When CdGa4P4Se (space group R3m) (+1% [0001] uniaxial strain) is calculated with DFT-PBEsol, the energy relative to the unstrained cell is 0.951 meV/atom and the uniaxial stress, positive in tension is 1.426 GPa.